Simulation summary

At the HISS level, an O(N) center in sinoite (disilicon dinitride oxide) (net spin 0 μB at charge +1 and 1 μB at charge 0) (remark: one charge is never the lowest (negative U); this method missed its lab check) shows a (+1/0) donor level above the valence band of 5.23 eV and a (+1/0) donor level below the conduction band of 2.20 eV.
According to DFT-HSE06, a Re(Si) center in alpha-trisilicon tetranitride (on the 6c site with 4 N neighbours at a mean 1.74 Å) (remark: spin-orbit coupling matters here, and is left out; less sure for a partly filled d or f shell; the host's gap may be too narrow) has a (-1/-4) transition level above the valence band of 5.26 eV and a (-1/-4) transition level below the conduction band of 0.87 eV.
At the DFT-r2SCAN level, Hf on Ga's site in zinc-blende GaAs (space group F-43m) (in its lowest form at each charge) (remark: one charge would lose its carrier to a band) shows a (+1/0) donor level above the valence band of 1.08 eV, a pressure dependence of the (+1/0) level above E_V, d(E_T − E_V)/dP of -7 meV/GPa and a d(E_C − E_T)/dp, +1/0 level of 118 meV/GPa.
According to DFT-r2SCAN, Sn(Hf)–H(i) in m-hafnium(IV) oxide (net spin 1 μB at charge -2 and 0 μB at charge -3) (remark: one charge is never the lowest (negative U); the pair isn't bound at some charges; this method missed its lab check) has a (-2/-3) triple acceptor level above the valence band of 3.68 eV and a (-2/-3) triple acceptor level below the conduction band of 0.91 eV.
According to DFT-HSE06, Au(Si)–S(Si) in c-elemental silicon (in its lowest form at each charge) (remark: the spin is unsure) has a (+1/0) donor level above the valence band of 0.53 eV, a pressure dependence of the (+1/0) level above E_V, d(E_T − E_V)/dP of -4 meV/GPa and a d(E_C − E_T)/dp, +1/0 level of -14 meV/GPa.
At the DD-RSH-CAM level, interstitial Ar in cubic Sc2O3 (space group Ia-3) (remark: the carriers may be the host's own; a lower state may be missing; the guest may have taken a host atom's site; the host's gap may be too wide; this method missed its lab check) shows a (+2/0) transition level above the valence band of 2.27 eV and a (+2/0) transition level below the conduction band of 5.01 eV.
According to DD-RSH-CAM, a Ce(Ta) center in orthorhombic strontium bismuth tantalum oxide (space group Cmc21) (remark: less sure for a partly filled d or f shell; not checked against measurements) has a (+1/-1) transition level above the valence band of 1.55 eV and a (+1/-1) transition level below the conduction band of 2.89 eV.
According to DD-RSH-CAM, a Ni(Ge) center in cristobalite-like germanium(IV) selenide (space group I-42d) (remark: less sure for a partly filled d or f shell; this method missed its lab check) has a (+1/-1) transition level above the valence band of 0.52 eV, a (+1/-1) transition level below the conduction band of 2.33 eV, a (-1/-2) double acceptor level above the valence band of 1.15 eV and a (-1/-2) double acceptor level below the conduction band of 1.70 eV.
According to DFT-HSE06, interstitial Mo in galena (PbS) (space group Fm-3m) (remark: a lower state may be missing; spin-orbit coupling matters here, and is left out; less sure for a partly filled d or f shell; this method missed its lab check) has a (+4/+3) transition level above the valence band of 0.33 eV and a (+4/+3) transition level below the conduction band of 0.48 eV.
According to PBEsol on r2SCAN geometries, an extra Tl atom in amorphous Al2O3 (mean over cells' lowest sites) (remark: not checked against measurements; a learned potential made the glass; charge or spin leaves the guest in some cells) has a (+1/0) donor level above the valence band of 3.58 eV.
According to DFT-r2SCAN, F(N)–Mn(Ga) in wurtzite gallium mononitride (in its lowest form at each charge) (remark: one charge would lose its carrier to a band; not checked against measurements) has a (+1/-1) transition level above the valence band of 2.39 eV, a pressure dependence of the (+1/-1) level above E_V, d(E_T − E_V)/dP of -1 meV/GPa and a d(E_C − E_T)/dp, +1/-1 level of 36 meV/GPa.
At the DD-r2SCAN level, a N(B) center in c-boron nitride (net spin 1 μB at charge -1 and 0 μB at charge -2, in a metastable form at charge -1) shows a (-1/-2) double acceptor level above the valence band of 5.12 eV and a (-1/-2) double acceptor level below the conduction band of 1.56 eV.
According to r2SCAN with HSE06 band edges, Rh on Mg's site in MgZn7Se8 (space group F-43m) (an ordered alloy) (remark: less sure for a partly filled d or f shell; a charge may not be stable; the host's gap may be too narrow) has a (+2/+1) double donor level above the valence band of 0.18 eV and a (+2/+1) double donor level below the conduction band of 2.32 eV.
According to DFT-HSE06, an Os(Ge) center in argutite (germanium(IV) oxide) (in its lowest form at each charge) (remark: the spin is unsure; not checked against measurements) has a (+1/0) donor level above the valence band of 1.69 eV, a pressure dependence of the (+1/0) level above E_V, d(E_T − E_V)/dP of -1 meV/GPa and a d(E_C − E_T)/dp, +1/0 level of 54 meV/GPa.
At the r2SCAN+rVV10 with spin–orbit coupling level, CH on Se's site in free-standing monolayer PdSe2 (pentagonal) (remark: such values missed their lab check) shows a (+1/0) donor level above the valence band of -0.21 eV, a (+1/0) donor level below the conduction band of 1.82 eV, an ε(+1/0) − E_vac of -5.82 eV, a (0/-1) acceptor level above the valence band of 0.64 eV, a (0/-1) acceptor level below the conduction band of 0.97 eV and an ε(0/-1) − E_vac of -4.97 eV.
According to dielectric-dependent range-separated hybrid r2SCAN, a vacancy of Pt beside an adatom of H in free-standing monolayer 1T-PtSe2 (remark: an unsure charge correction; such values missed their lab check) has a (-1/-2) double acceptor level above the valence band of 2.66 eV, a (-1/-2) double acceptor level below the conduction band of -0.19 eV and an ε(-1/-2) − E_vac of -3.78 eV.
According to HISS, a W(i) center in α-aluminum(III) oxide (space group R-3c) (net spin 1 μB at charge +3 and 2 μB at charge +2, in a metastable form at charge +3) (remark: one charge is never the lowest (negative U); the same atoms are lower as another defect; this method missed its lab check) has a (+3/+2) triple donor level above the valence band of 3.80 eV and a (+3/+2) triple donor level below the conduction band of 5.65 eV.
According to DFT-r2SCAN, C(O)–La(Hf) in ordered Hf0.5Zr0.5O2 (space group Pc) (an ordered alloy, in its lowest form at each charge) (remark: not checked against measurements) has a (+1/-1) transition level above the valence band of 2.36 eV, a pressure dependence of the (+1/-1) level above E_V, d(E_T − E_V)/dP of 1 meV/GPa and a d(E_C − E_T)/dp, +1/-1 level of 12 meV/GPa.
According to r2SCAN+rVV10 on r2SCAN geometries, amorphous BN (sp²-bonded) containing one interstitial Rh atom (mean over cells' lowest sites) (remark: not checked against measurements; the glass is a bond-switching model; the guest binds to a flaw of the glass in some cells; inside a band) has a (+2/+1) double donor level above the valence band of -0.39 eV.
According to DFT-HSE06, Ir on Mg's site in MgZnO2 (space group Pmc21) (an ordered alloy) (remark: spin-orbit coupling matters here, and is left out; less sure for a partly filled d or f shell; a charge may not be stable; the host's gap may be too narrow) has a (0/-1) acceptor level above the valence band of 3.78 eV and a (0/-1) acceptor level below the conduction band of 0.09 eV.
At the HSE06 on r2SCAN geometries level, interstitial Ta in amorphous Al2O3 (mean over cells' lowest sites) (remark: not checked against measurements; a learned potential made the glass) shows a (+4/+3) transition level above the valence band of 2.76 eV, a (+3/+2) triple donor level above the valence band of 3.47 eV, a (+2/+1) double donor level above the valence band of 4.24 eV and a (+1/0) donor level above the valence band of 4.47 eV.
According to G₀W₀@r2SCAN + r2SCAN+rVV10 relaxation energies, a Bi(Se) center in ordered Mg0.5Zn0.5Se (space group P-4m2) (an ordered alloy) (remark: spin-orbit coupling matters here, and is left out; the host's gap may be too narrow; not converged with the cell's size; not checked against measurements) has a (0/-1) acceptor level above the valence band of 2.15 eV.
At the DFT-HSE06 level, a Re(Y) center in trigonal yttrium oxide fluoride (remark: spin-orbit coupling matters here, and is left out; less sure for a partly filled d or f shell; a charge may not be stable; the carriers may be the host's own; the host's gap may be too narrow) shows a (-3/-4) transition level above the valence band of 6.41 eV and a (-3/-4) transition level below the conduction band of 0.23 eV.
According to DFT-HSE06, a Va(Y) center in cubic yttrium sesquioxide (space group Ia-3) (on the Y site with 6 O neighbours at a mean 2.28 Å, net spin 1 μB at charge -2 and 0 μB at charge -3) (remark: one charge is never the lowest (negative U)) has a (-2/-3) triple acceptor level above the valence band of 1.58 eV and a (-2/-3) triple acceptor level below the conduction band of 4.08 eV.